Computed values

When InTiS2 [R-3m, rhombohedral] is calculated with r²SCAN (remark: metallic, and in good metals electrons carry most of the heat), the bulk over shear modulus is 2.11, the longitudinal sound speed is 4.17 km/s, the transverse sound speed is 2.25 km/s, the mean sound speed is 2.51 km/s, the Debye temperature is 269 K and the minimum lattice thermal conductivity is 0.63 W/(m K).